Formula  Symmetry  System  Theory  Remark  Result
In3GaN4  P3m1  C substituting for N (site 2 of 4), 1 in 16  r2SCAN+rVV10  -  computed E_LUMO − E_HOMO 0.000 eV
cubic BiLa4Sb3  Pm-3m  point defect V_La^× (next to 6 Sb), 32-atom simulation cell  r2SCAN  -  computed E_LUMO − E_HOMO 0.000 eV
trigonal Hg6Se5Te  P3m1  point defect V_Hg^× (site 5 of 6), 36-atom simulation cell  PBE+D3(BJ)  -  computed E_LUMO − E_HOMO 0.000 eV
marcasite-type RuSb2  -  point defect Ir_Ru, biaxial ε∥ = -2.4% on (001), doping level 1/8  PBE  -  computed E_LUMO − E_HOMO 0.000 eV
trigonal ordered Sn0.5Ge0.25Si0.25  P3m1  point defect In_Sn (next to 1 Si and 3 Sn), 6.25% In-doped  PBE  -  computed E_LUMO − E_HOMO 0.000 eV
orthorhombic ordered GaSb0.5As0.5  Pmm2  point defect Bi_As (site 2 of 2), substituted fraction x = 1/6  RPBE  -  computed E_LUMO − E_HOMO 0.000 eV
monoclinic Ge5Si5Sn2  Pm  point defect Sb_Si (site 3 of 5), substituted fraction x = 1/10  SCAN  -  computed E_LUMO − E_HOMO 0.000 eV
trigonal GaIn2P3  P3m1  point defect Si_P (next to 3 Ga and 1 In), 16.7% Si-doped  PBE  -  computed E_LUMO − E_HOMO 0.000 eV
CdInAlO4  R3m  N substituting for O (site 4 of 4), 1 in 16  PBEsol0  -  computed E_LUMO − E_HOMO 0.000 eV; total magnetization of the cell 1 μ_B; maximum spin magnetic moment on a single atom 0.541 μ_B
hexagonal ordered In0.5Ga0.5Se  P-6m2  point defect Pb_In, 12.5% Pb-doped  PBE+D3(BJ)  doubtful: the moment doesn't fit the electron count, so bands are partly filled on this k-mesh  computed E_LUMO − E_HOMO 0.000 eV
trigonal Al3AsNP  P3m1  point defect Se_As (site 2 of 2), substituted fraction x = 1/8  WC  doubtful: the moment doesn't fit the electron count, so bands are partly filled on this k-mesh  computed E_LUMO − E_HOMO 0.000 eV
tetragonal HfSeSi  P4/nmm  point defect H_i^×, 24-atom simulation cell  PBEsol  -  computed E_LUMO − E_HOMO 0.000 eV
tetragonal Cr2O6V  P42/mnm  -  PBEsol  -  computed E_LUMO − E_HOMO 0.000 eV
trigonal Ge2SbScTe5  P3m1  point defect V_Te^× (next to 6 Ge), 36-atom simulation cell  LDA  -  computed E_LUMO − E_HOMO 0.263 eV
Ge2N2O  Cm  P substituting for O, 1 in 6  HSE06@PBE  -  computed E_LUMO − E_HOMO 2.083 eV; total magnetization of the cell 1 μ_B; maximum spin magnetic moment on a single atom 0.302 μ_B
rhombohedral As3Ca4In4Sb  R3m  point defect V_As^×, 24-atom simulation cell  PBE  -  computed E_LUMO − E_HOMO 0.000 eV
ZnSiN2  P3m1  Ag substituting for Zn, 25% Ag  PBE  -  computed E_LUMO − E_HOMO 0.000 eV
rhombohedral ordered Si0.5Ge0.25Sn0.25  R3m  point defect V_Sn^×, 28-atom simulation cell  r2SCAN  -  computed E_LUMO − E_HOMO 0.000 eV
Hf3Ge3N8  Imm2  C substituting for N (next to 2 Ge and 2 Hf), 12.5% C  RPBE  -  computed E_LUMO − E_HOMO 0.000 eV
triclinic AlAs6In5  P1  point defect Al_As^× (site 1 of 6), 24-atom simulation cell  r2SCAN  -  computed E_LUMO − E_HOMO 0.000 eV
half-Heusler BiLiMg  -  point defect V_Bi^×, 24-atom simulation cell  PBEsol  -  computed E_LUMO − E_HOMO 0.000 eV
GaB4N5  R3m  C substituting for N (site 1 of 5), 6.67% C  mBJ  -  computed E_LUMO − E_HOMO 0.000 eV
monoclinic S8Sn3Zr  C2/m  point defect Sb_S (site 3 of 4), 12.5% Sb-doped  r2SCAN+D3(BJ)  -  computed E_LUMO − E_HOMO 0.000 eV
trigonal Ga4SSe2Te  P3m1  point defect Bi_Te, substituted fraction x = 1/4  PBE+D3(BJ)  doubtful: the moment doesn't fit the electron count, so bands are partly filled on this k-mesh  computed E_LUMO − E_HOMO 0.000 eV